DFT results

gaseous Hf(MeCp)2(OMe), name: methoxobis(methylcyclopentadienyl)hafnium | B2GP-PLYP-D3(BJ)//ωB97X-D3(BJ) (remark: not checked against measurements) | vertical IE: 5.28 eV | adiabatic ionisation potential (AIP): 5.22 eV
gaseous YCp3, name: tris(cyclopentadienyl)yttrium | PBE0-D3(BJ)//ωB97X-D3(BJ) (remark: not checked against measurements) | vertical IE: 6.92 eV | adiabatic ionisation potential (AIP): 6.82 eV | E(neutral) − E(anion) with both at the neutral equilibrium geometry: 0.18 eV
gaseous GeH2(OH), name: dihydrido(hydroxo)germanium | r²SCAN-D4//ωB97X-D3(BJ) (remark: not checked against measurements) | vertical IE: 8.58 eV | adiabatic ionisation potential (AIP): 7.64 eV | E(neutral) − E(anion) with both at the neutral equilibrium geometry: 0.84 eV | adiabatic EA: 1.61 eV | VDE of the anion: 2.35 eV
gaseous C2H3Cl, name: chloroethylene | CCSD(T)//ωB97X-D3(BJ) | vertical IE: 10.22 eV | adiabatic ionisation potential (AIP): 9.95 eV
gaseous BrCl, name: bromine monochloride | r²SCAN-D4//ωB97X-D3(BJ) (remark: not checked against measurements) | vertical IE: 10.72 eV | adiabatic ionisation potential (AIP): 10.67 eV | E(neutral) − E(anion) with both at the neutral equilibrium geometry: 1.25 eV | adiabatic EA: 2.75 eV | VDE of the anion: 3.97 eV
gaseous AlMe2(dmae), name: (2-dimethylaminoethoxo)dimethylaluminium | r²SCAN-D4//ωB97X-D3(BJ) (remark: not checked against measurements) | vertical IE: 8.02 eV | adiabatic ionisation potential (AIP): 7.73 eV
gaseous Ta(OEt), name: ethoxotantalum | r²SCAN-D4//ωB97X-D3(BJ) (remark: not checked against measurements) | vertical IE: 6.20 eV | E(neutral) − E(anion) with both at the neutral equilibrium geometry: 0.39 eV | adiabatic EA: 0.53 eV | VDE of the anion: 0.58 eV
gaseous Ir(SiH3), name: (silyl)iridium | ωB97M-V//ωB97X-D3(BJ) (remark: not checked against measurements) | vertical IE: 8.62 eV | adiabatic ionization potential with rearrangement of the cation: 7.09 eV | E(neutral) − E(anion) with both at the neutral equilibrium geometry: 1.61 eV | adiabatic EA: 1.77 eV | VDE of the anion: 1.86 eV
gaseous SiCl2(CO), name: carbonyldichlorosilicon | CCSD(T)//ωB97X-D3(BJ) (remark: not checked against measurements) | vertical IE: 9.65 eV | adiabatic ionisation potential (AIP): 8.73 eV | E(neutral) − E(anion) with both at the neutral equilibrium geometry: 0.38 eV | adiabatic EA: 1.30 eV | VDE of the anion: 1.87 eV
gaseous BCl2(NSi2H6), name: dichloro(disilylamino)borane | B2GP-PLYP-D3(BJ)//ωB97X-D3(BJ) | vertical IE: 10.51 eV
gaseous CuCp(OH), name: (cyclopentadienyl)(hydroxo)copper | r²SCAN-D4//ωB97X-D3(BJ) (remark: not checked against measurements) | vertical IE: 8.01 eV | adiabatic ionisation potential (AIP): 7.81 eV
gaseous AlMe3(py), name: trimethyl(pyridine)aluminium | r²SCAN-D4//ωB97X-D3(BJ) (remark: not checked against measurements) | vertical IE: 8.15 eV | adiabatic ionisation potential (AIP): 7.34 eV | E(neutral) − E(anion) with both at the neutral equilibrium geometry: 0.40 eV | adiabatic EA: 0.89 eV | VDE of the anion: 1.08 eV
gaseous ZnMe2(NCMe), name: (acetonitrile)dimethylzinc | PBE0-D3(BJ)//ωB97X-D3(BJ) (remark: not checked against measurements) | vertical IE: 8.30 eV | adiabatic ionisation potential (AIP): 7.36 eV
gaseous WSCl3, name: trichlorosulfidotungsten | ωB97M-V//ωB97X-D3(BJ) (remark: not checked against measurements) | vertical IE: 8.15 eV | adiabatic ionisation potential (AIP): 7.82 eV | E(neutral) − E(anion) with both at the neutral equilibrium geometry: 2.32 eV | adiabatic EA: 2.63 eV | VDE of the anion: 2.88 eV
gaseous AsH, name: arsenic monohydride | PBE0-D3(BJ)//ωB97X-D3(BJ) (remark: not checked against measurements) | vertical IE: 9.63 eV | E(neutral) − E(anion) with both at the neutral equilibrium geometry: 1.02 eV | adiabatic EA: 1.03 eV | VDE of the anion: 1.02 eV
gaseous TiHF3, name: trifluorohydridotitanium | B2GP-PLYP-D3(BJ)//ωB97X-D3(BJ) (remark: not checked against measurements) | vertical IE: 12.28 eV | adiabatic ionization potential with rearrangement of the cation: 9.45 eV | E(neutral) − E(anion) with both at the neutral equilibrium geometry: 0.79 eV | adiabatic EA: 1.57 eV | VDE of the anion: 2.23 eV
gaseous RhCl(NH2), name: amidochlororhodium | PBE0-D3(BJ)//ωB97X-D3(BJ) (remark: not checked against measurements; a ground state's spin is unsure) | vertical IE: 8.79 eV | adiabatic ionisation potential (AIP): 8.59 eV | E(neutral) − E(anion) with both at the neutral equilibrium geometry: 1.72 eV | adiabatic EA: 2.32 eV
gaseous MgH, name: magnesium monohydride | r²SCAN-D4//ωB97X-D3(BJ) (remark: not checked against measurements) | vertical IE: 7.10 eV | adiabatic ionisation potential (AIP): 7.09 eV | E(neutral) − E(anion) with both at the neutral equilibrium geometry: 0.64 eV | adiabatic EA: 0.72 eV | VDE of the anion: 0.75 eV
gaseous MnBr, name: manganese monobromide | ωB97M-V//ωB97X-D3(BJ) (remark: not checked against measurements) | vertical IE: 7.80 eV | adiabatic ionisation potential (AIP): 7.66 eV | E(neutral) − E(anion) with both at the neutral equilibrium geometry: 1.53 eV | adiabatic EA: 1.62 eV | VDE of the anion: 1.74 eV
gaseous WCl5(NHMe2), name: pentachloro(dimethylamine)tungsten | r²SCAN-D4//ωB97X-D3(BJ) (remark: not checked against measurements) | vertical IE: 7.79 eV | adiabatic ionisation potential (AIP): 7.70 eV | E(neutral) − E(anion) with both at the neutral equilibrium geometry: 2.63 eV | adiabatic EA: 2.92 eV | VDE of the anion: 3.06 eV
gaseous ZrMeF2, name: difluoro(methyl)zirconium | ωB97M-V//ωB97X-D3(BJ) (remark: not checked against measurements) | vertical IE: 7.56 eV | adiabatic ionisation potential (AIP): 7.25 eV | E(neutral) − E(anion) with both at the neutral equilibrium geometry: 0.71 eV | adiabatic EA: 0.80 eV | VDE of the anion: 0.83 eV
gaseous iPr-amd, name: the neutral radical of the N,N'-diisopropylacetamidinato ligand | ωB97M-V//ωB97X-D3(BJ) (remark: not checked against measurements) | vertical IE: 8.68 eV | adiabatic ionization potential with rearrangement of the cation: 5.51 eV | E(neutral) − E(anion) with both at the neutral equilibrium geometry: 1.73 eV | VDE of the anion: 2.02 eV
gaseous TeMe2, name: dimethyltellurium | ωB97M-V//ωB97X-D3(BJ) (remark: not checked against measurements) | vertical IE: 7.81 eV | adiabatic ionisation potential (AIP): 7.78 eV
gaseous SF2Br, name: bromodifluorosulfur | r²SCAN-D4//ωB97X-D3(BJ) (remark: not checked against measurements) | vertical IE: 10.25 eV | E(neutral) − E(anion) with both at the neutral equilibrium geometry: 2.24 eV | adiabatic EA: 3.32 eV | VDE of the anion: 3.57 eV